Computed values

Calculations on spinel Cr$_{2}$CuSe$_{4}$ (under uniaxial strain of -0.8% in the [001] direction) with CHGNet 0.3.0 (machine-learned potential) yield an E$_{strained}$ − E$_{unstrained}$ of 0.095 meV/atom and a tension-positive uniaxial stress of -0.217 GPa.

With DFT (PBE), we obtain for InLi$_{2}$Pb (Fm$\bar{3}$m) (+2% isotropic strain within the (001) plane) an E$_{strained}$ − E$_{unstrained}$ of 1.987 meV/atom and a mean in-plane stress (negative in compression) of 0.639 GPa.